crystal; case; theory; remark; d(N–Si) at the transition state for the bond being cleaved [Å]; magnitude of the imaginary frequency at the transition state in the rigid-slab approximation [cm^-1]; net atomic Bader charges summed over the adsorbate in the transition state [e]; ZPE correction to the forward barrier [eV]
reaction SiH3N(CH3)2* → N(CH3)2* + SiH3* on Co/Si-terminated CoSi(100) precovered with 3.4 N(CH3)2 per nm²; slab cell with a surface area of 1.17 nm²; rev-vdW-DF2; the barrier may be too high, as the path starts above the reactants' lowest state; 2.58; 94; -0.39; -0.02